formula	space group	functional	result
NaO<sub>5</sub>PTc	#15	r2SCAN	largest atomic moment 1.39 μB; magnetisation 0.00 T; lead of parallel spins over the best other order -265 meV per magnetic atom
Ca2NiCoN2	P42/mnm	r2SCAN	largest atomic moment 1.20 μB; magnetisation 0.13 T; size of the spin polarisation at Fermi level 99 %; lead of parallel spins over the best other order 18 meV per magnetic atom
Br<sub>2</sub>Cu<sub>3</sub>O<sub>6</sub>Te<sub>2</sub>	#12	r2SCAN+rVV10	largest atomic moment 0.62 μB; magnetisation 0.00 T
Li3Ni4Al3O10	P2/m	r2SCAN+U	largest atomic moment 1.66 μB; magnetisation 0.00 T; lead of parallel spins over the best other order -106 meV per magnetic atom
CuMn<sub>2</sub>S<sub>3</sub>	#36	r2SCAN	largest atomic moment 4.00 μB; magnetisation 0.00 T; size of the spin polarisation at Fermi level 0.0 %; lead of parallel spins over the best other order -4.5 meV per magnetic atom
O<sub>3</sub>RbRu	#194	r2SCAN	largest atomic moment 1.21 μB; magnetisation 0.00 T; lead of parallel spins over the best other order -251 meV per magnetic atom
Cs2AgCuCl6	Fm-3m	r2SCAN+rVV10	largest atomic moment 0.36 μB; magnetisation 0.00 T; size of the spin polarisation at Fermi level 0.0 %; lead of parallel spins over the best other order -4 meV per magnetic atom
Ba<sub>4</sub>Fe<sub>4</sub>O<sub>11</sub>	#65	r2SCAN+U	largest atomic moment 3.90 μB; magnetisation 0.00 T; lead of parallel spins over the best other order -113 meV per magnetic atom
Fe<sub>2</sub>NbSc<sub>3</sub>Si<sub>4</sub>	#8	r2SCAN	largest atomic moment 1.88 μB; magnetisation 0.00 T; size of the spin polarisation at Fermi level 0.0 %; lead of parallel spins over the best other order -71 meV per magnetic atom
double perovskite MgO<sub>6</sub>OsSr<sub>2</sub>	-	HSE06	largest atomic moment 0.87 μB; magnetisation 0.00 T; lead of parallel spins over the best other order -20 meV per magnetic atom
Fe<sub>2</sub>Se<sub>3</sub>	#63	r2SCAN	largest atomic moment 3.12 μB; magnetisation 0.00 T; lead of parallel spins over the best other order -449 meV per magnetic atom
CeFe8Ni4	C2/m, No. 12	r2SCAN	largest atomic moment 2.96 μB; magnetisation 1.63 T; size of the spin polarisation at Fermi level 44 %